Simulation summary

TaNiGa (F-43m), (001) plane strained biaxially by -1% by PET-OMat-S (machine-learned potential) → strain energy 2.939 meV per atom, avg. in-plane stress (+ = tension) -3.030 GPa
LaSbO3 (R3m) by PBEsol → electron band mass 0.79 m_0